According to r2SCAN, Ag2BiO3 in Pnn2 has a maximum longitudinal piezoelectric coefficient e33* of 1.56 C/m², a hydrostatic charge coefficient dh (absolute value) of 10.3 pC/N and a maximum piezoelectric coupling k² for the thickness mode of 9.3 %.
At the HSE06 + SOC level, n-type carriers in TiCoP in Pnma shows a Seebeck coefficient (1e+18 cm⁻³ doping, 600 K) of -15 μV K⁻¹, a Seebeck coefficient (1e+19 cm⁻³ doping, 600 K) of -16 μV K⁻¹, a Seebeck coefficient (1e+20 cm⁻³ doping, 600 K) of -22 μV K⁻¹ and a Seebeck coefficient (1e+21 cm⁻³ doping, 600 K) of -46 μV K⁻¹.